## HfO2 [Pca21, no. 29], native oxygen interstitial, charge +1, spin 1/2, about C1 symmetry, nucleus: Hf with 7 O at 2.03 to 2.25 Å, 4.56 Å from the atom with the most spin
HSE06 results
remark: this charge is never the stable one; the electron may be partly the host's own
net spin on the atom (in its Voronoi cell): 0.002 electrons
net d spin on the atom (in its PAW sphere): 0.001 electrons

## amorphous InGaZnO4 of low density (4.75 g/cm³), Ga atom (bonded to 4 O at 1.78 to 1.96 Å), defect-free, quenched sample 6
LAK on r2SCAN geometries results
remark: such values missed their lab check; a learned potential made the glass
quadrupole coupling C_Q of ⁷¹Ga: -27.9 MHz

## gaseous CH3CH2CH(CH3)NHC(CH3)CH2CH3
ωB97M-V//ωB97X-D3(BJ) results
remark: not checked against measurements; the ion is at best metastable
adiabatic electron affinity: -0.03 eV

## gas-phase dissociation AlMe(OSiH3)⁺ → AlMe⁺ + SiH3O
ωB97M-V//ωB97X-D3(BJ) results
remark: not checked against measurements
dissociation energy at 0 K: 5.41 eV

## gas-phase ion-pair process e⁻ + V(SH)4 → V(SH)3⁺ + SH⁻ + e⁻
PBE0-D3(BJ)//ωB97X-D3(BJ) results
remark: not checked against measurements
thermochemical threshold energy at 0 K: 8.63 eV

## SiH2Cl2(a) → SiH2Cl(a) + Cl(a) on the Mo(111) facet
optB88-vdW//rev-vdW-DF2 results
remark: not checked against measurements
reaction energy (each species adsorbed separately): -2.05 eV

## one Bi atom on free-standing graphene with a six-atom hole (one ring) whose 6 rim atoms each carry one H
rev-vdW-DF2 on r2SCAN+rVV10 geometries results
remark: the same calculation in r2SCAN+rVV10 missed its lab check
binding energy (at its deepest site, against the free atom, positive if bound): 0.26 eV
energy relative to the free atom (at the transition state for passing through): 1.32 eV
energy relative to an adatom on the pristine sheet (at its deepest site): -0.07 eV
energy relative to an adatom on the pristine sheet (at the transition state for passing through): 1.50 eV

## wurtzite GaN [P63mc], Li on Ga's site, net spin 2 μB at charge 0 and 1 μB at charge -1
r2SCAN results
remark: from an extrapolated curve; such values missed their lab check
relaxation energy (charge 0, from the geometry of charge -1): 0.22 eV
Huang Rhys factor (charge 0, from the geometry of charge -1): 4.6

## Si at the Rh(111)/TiN(111) coincidence interface with N-terminated TiN, solute at the most compressed of the Rh sites, 1.00 nm² of interface per solute, matching 16:13 surface unit cells, rotated 13.9°, TiN at -0.4% and -0.4% strain
r2SCAN results
remark: not checked against measurements; an idealized interface, with no sites tried inside the TiN
segregation energy from a substitutional site in bulk Rh (negative if bound): -0.16 eV

## clean NiSi(010) (Pnma setting, b the shortest axis), N atom (in C6H18N3Si; bonded to 2 C and Si, and to Si of the surface) of reacted SiH(NMe2)3 (split into C6H18N3Si (on Si) and H (on Ni)), surface coverage 0.89 nm⁻²
RPBE ΔSCF on r2SCAN+rVV10 geometries results
remark: not checked against measurements; the thin slab distorts; the surface is metastable, as it has a lower form; other products may be lower
core-level N 1s binding-energy shift (relative to N bonded to 2 C and Si in gaseous SiH(NMe2)3, after adding the adsorbate-free surface's work function): 0.97 eV

## amorphous SiBCN with 8 at.% H (Si28B24N54C8H10 model), one He atom, most favorable site in one cell, center to nearest glass atom 3.25 Å before insertion, shortest contact after insertion 3.25 Å for He–N
rev-vdW-DF2 on r2SCAN+rVV10 geometries results
remark: not checked against measurements; the glass is a bond-switching model
solution energy (from the free gas, negative if bound): -0.05 eV

## gaseous Ti(NCO)4, name: tetrakis(isocyanato)titanium
binary-encounter-Bethe (BEB) theory on Hartree-Fock orbitals with an ωB97M-V threshold results
remark: not checked against measurements; Hartree-Fock's electronic state may differ from DFT's
total electron-impact ionization cross section at 12 eV: 0.227 Å²
total electron-impact ionization cross section at 15 eV: 1.33 Å²
total electron-impact ionization cross section at 20 eV: 3.91 Å²
total electron-impact ionization cross section at 30 eV: 9.71 Å²
total electron-impact ionization cross section at 50 eV: 15.5 Å²
total electron-impact ionization cross section at 70 eV: 17.6 Å²